{"formula": "SrMg2Zn3", "sg": "Cmmm, orthorhombic", "case": "spin-orbit: if heavy", "xc": "linear response in r²SCAN", "λep": 0.33}
{"formula": "Sc3Cu4Si4", "sg": "Immm, orthorhombic", "xc": "linear response in r²SCAN", "λep": 0.14}
{"formula": "Y5AsS4", "sg": "I4/m, tetragonal", "xc": "linear response in PBEsol", "λep": 0.47}
{"formula": "B2 ZrRu", "sg": "Pm-3m, cubic", "xc": "linear response in r²SCAN", "λep": 0.16}
{"formula": "Ti8CN3", "sg": "Cmmm, orthorhombic", "case": "spin-orbit: if heavy", "xc": "linear response in r²SCAN", "λep": 0.31}
{"formula": "TiNi3Al2", "sg": "P-3m1", "xc": "linear response in r²SCAN", "λep": 0.43}
{"formula": "MgZr8", "sg": "I4/mmm, tetragonal", "xc": "linear response in r²SCAN", "λep": 0.84}
{"formula": "Sc4As3S", "sg": "Cmmm", "xc": "linear response in r²SCAN", "λep": 0.19}